DFT results

C13H10AgF3N4O3S [P-1] by r²SCAN + spin-orbit coupling → VB spin splitting 0.00 meV, α (VB spin splitting) 0.00 eV Å, SOC-induced conduction-band spin splitting 0.00 meV, conduction-band spin-splitting coefficient α 0.00 eV Å
HgInAlSe4 [I-4] by r²SCAN+rVV10 → energy separation ΔE to the next valence band 0.00 eV
Co3O8Rb8 [C2/m] by r²SCAN+U → fully spin-polarised energy range at the top of the valence band 0.67 eV, opposite-spin CBM relative to the overall CBM 0.35 eV
In7Np [Fm-3m], 237Np Mössbauer effect by DFT-r2SCAN → Np isomer shift relative to NpAl2 15 mm/s